Simulation summary

[r2SCAN+D4] ordered Mg0.4Cd0.2Zn0.4Te (I-4m2): atomic volume = 32 Å^3/atom
[r2SCAN] ordered Cd0.2Zn0.8Se0.2Te0.8 (R3m): atomic volume = 29 Å^3/atom
[PET-OMat-S (machine-learned potential)] Sc2TiPd3 (P2/m): atomic volume = 18 Å^3/atom
[PBEsol] ZnAlPO (Pca21): atomic volume = 15 Å^3/atom
[PBEsol] Pb3ZnSTe3 (Amm2): atomic volume = 31 Å^3/atom
[PET-OMat-S (machine-learned potential)] ordered In0.25Ga0.75P (P3m1), -1.2% biaxial strain in the (10-10) plane: atomic volume = 22 Å^3/atom
[PET-OMat-S+D3(BJ) (machine-learned potential)] YClBr2 (C2/m): atomic volume = 33 Å^3/atom
[PET-OMat-S (machine-learned potential)] Ti3Al2 (R-3m): atomic volume = 17 Å^3/atom